{"formula": "an SnS-type monolayer of SnS", "case": "at +4% strain along the armchair axis with the other axis held, relaxed from a polar start", "xc": "r²SCAN+rVV10", "remark": "not checked against measurements", "min. Sn-S bond length (Sn CN 5) [Å]": 2.57, "longest Sn–S contact around Sn in 5-fold coordination [Å]": 3.44}